rhombohedral GeSb2Te4 (0001) on an orthorhombic NaAlF4 (010) substrate by r2SCAN+rVV10 with HSE06 band edges => E_v(GeSb2Te4) - E_v(NaAlF4) 5.44 eV